{"compound": "DyTi2InGa3", "space_group": "Fmm2", "method": "PBEsol", "ΔEf [eV/atom]": -0.49}
{"compound": "MnCu14Zn", "space_group": "Amm2", "method": "PBEsol", "density of states within about 0.4 eV of the Fermi energy [states/eV per atom]": 0.412, "spin polarization near the Fermi level [%]": -27.52, "maximum site-projected spin moment [μB]": 3.477}
{"compound": "Y3Pd3Ag2", "space_group": "P6_3/mcm", "system": "neutral Ag_{Y}, supercell of 32 atoms", "method": "r2SCAN", "density of states within about 0.4 eV of the Fermi energy [states/eV per atom]": 0.533}
{"compound": "Nb3W2Mo", "space_group": "P4mm", "system": "(110) slab, film thickness 6.8 Å", "method": "r2SCAN", "⟨dNN⟩ [Å]": 2.717, "extent of the slab's atomic coordinates along the surface normal [Å]": 4.684, "min. internuclear distance [Å]": 2.642}
{"compound": "PtPdCu2", "space_group": "Fm-3m", "system": "(110) surface, 4.2 Å film", "method": "HSE06", "remark": "doubtful: it includes the strain energy of another functional's geometry", "surface energy σ [J m⁻²]": 1.51}
{"compound": "Hf3Zr2SSe9", "space_group": "Cm", "system": "sheet, 1 layer", "method": "HSE06+D3", "calculated bandgap energy [eV]": 1.30}
{"compound": "Gd2Cl3", "space_group": "C2/m", "system": "neutral Gd vacancy (5-fold site), 30-atom cell", "method": "PBEsol", "mean outward relaxation of the nearest neighbours around the defect [Å]": 0.059, "maximum change in position of a host atom [Å]": 0.214}
{"compound": "CsScCdCl6", "space_group": "P312", "method": "r2SCAN", "remark": "doubtful", "electron band mass [m0]": 2.11}
{"compound": "MoWVSe6", "space_group": "Cm", "method": "r²SCAN+D3(BJ)", "V/N [Å³/atom]": 20.4}
{"compound": "LaPdTl", "space_group": "P31m", "system": "neutral N interstitial, 27-atom cell, from the pure elements", "method": "r²SCAN-L", "remark": "doubtful: it includes the strain energy of another functional's geometry", "E_form [eV]": -0.75}
{"compound": "Co2Pt3Cu", "space_group": "P4/mmm", "method": "HSE12", "net spin moment [μ_B/atom]": 0.91}
{"compound": "Li2PdTeO6", "space_group": "R3", "system": "neutral Te_{Pd}, supercell of 40 atoms", "method": "mBJ", "calculated maximum gap around the Fermi energy [eV]": 1.675, "calculated energy of the lowest unoccupied state relative to the highest occupied state [eV]": 1.675}
{"compound": "RbCu2VS4", "space_group": "Ama2", "system": "Cs substituting for Rb, 1 in 4", "method": "mBEEF", "remark": "doubtful: it includes the strain energy of another functional's geometry", "substitution energy [eV]": -0.14}
{"compound": "SrB2S4", "space_group": "Cc", "system": "N_{S} (site 2 of 4), substituted fraction x = 1/24", "method": "r2SCAN", "net spin magnetic moment per cell [μB]": 1}
{"compound": "CuPtSb", "space_group": "Cmce", "system": "(001) surface, 12.9 Å film", "method": "r2SCAN", "workfunction [eV]": 4.74}
{"compound": "ZrTi2PdSi4", "space_group": "Pm", "method": "SevenNet-0 (machine-learned potential)", "G_Hill [GPa]": 43.49, "Young's modulus (Voigt–Reuss–Hill average) [GPa]": 117.1, "Poisson's ratio (Hill)": 0.346}
{"compound": "BaPt2P2", "space_group": "I4/mmm", "system": "neutral P_{Pt}, supercell of 25 atoms", "method": "r2SCAN", "density of states within about 0.4 eV of the Fermi energy [states/eV per atom]": 0.336}
{"compound": "TiIn", "space_group": "Pmma", "method": "HSE06", "remark": "doubtful", "mean Fermi velocity ⟨vF⟩ [10⁵ m/s]": 3.359}
{"compound": "YPd6Zn5", "space_group": "Cmmm", "method": "HSE06", "calculated bandgap energy [eV]": 0.00}
{"compound": "TaMo2Si2C5", "space_group": "P3m1", "system": "neutral Li_{i}, supercell of 40 atoms", "method": "PBEsol", "density of states within about 0.4 eV of the Fermi energy [states/eV per atom]": 0.456}
{"compound": "Hf2NiGeSi", "system": "(010) film, about 8 Å thick (on the ordered crystal's own axes), with V for the outermost Ge", "method": "PBEsol", "workfunction [eV]": 4.18}
{"compound": "Rh3Pt7", "space_group": "C2/m", "system": "(100) slab, film thickness 6.9 Å", "method": "HSE06", "calculated bandgap energy [eV]": 0.00}
{"compound": "Pt2Se3Te", "space_group": "C2/m", "system": "two-dimensional crystal, 1-layer slab", "method": "rVV10", "electron affinity [eV]": 4.51}
{"compound": "B2 CaCd", "space_group": "Pm-3m", "method": "HISS", "calculated bandgap energy [eV]": 0.00}